| Crystal | Space group | Case | Method | Remark | Result |
|---|---|---|---|---|---|
| orthorhombic ZnSeO₃ | #62 | conduction electrons | HSE06 with spin–orbit coupling | - | 600 K Seebeck coefficient when doped to 1e+18 carriers per cubic centimeter -688 μV K⁻¹; 600 K Seebeck coefficient when doped to 1e+19 carriers per cubic centimeter -490 μV K⁻¹; 600 K Seebeck coefficient when doped to 1e+20 carriers per cubic centimeter -296 μV K⁻¹; 600 K Seebeck coefficient when doped to 1e+21 carriers per cubic centimeter -126 μV K⁻¹ |
| orthorhombic Rb₂PtAs₂ | #63 | conduction electrons | r2SCAN with spin–orbit coupling | The undoped crystal's own electrons and holes change the coefficient by 10 μV/K or more up to 10¹⁹ per cm³ at 600 K and up to 10²⁰ at 900 K, and the second set's often at heavier doping and lower temperature too. Those values hang on the gap, and on giving electrons and holes the same relaxation time. r2SCAN usually makes a gap too narrow. HSE06 gives these bands a gap of 1.15 eV | 600 K Seebeck coefficient when doped to 1e+18 carriers per cubic centimeter -214 μV K⁻¹; 600 K Seebeck coefficient when doped to 1e+19 carriers per cubic centimeter -480 μV K⁻¹; 600 K Seebeck coefficient when doped to 1e+20 carriers per cubic centimeter -308 μV K⁻¹; 600 K Seebeck coefficient when doped to 1e+21 carriers per cubic centimeter -116 μV K⁻¹ |
| tetragonal SrSnN₂ | #122 | - | r2SCAN meta-GGA | - | centre of the most intense infrared absorption band 479 cm^-1; infrared intensity IIR of the strongest IR-active phonon 1858 km/mol; ΣI_IR 3936 km/mol; frequency of the highest polar LO mode 698 cm^-1 |
| trigonal Cu₂ScCrO₄ | #164 | 600 K | r2SCAN+U | - | cubic force at classical thermal amplitudes (% of harmonic) 24; percentage contribution of four-phonon processes to the scattering of heat-carrying phonons 20; wave-like tunneling share of κL in percent 3 |